DFT results

Compound	Space group	Method	Effective mass of electrons [m_0]
WS2	P63/mmc	DFT-PBE	0.50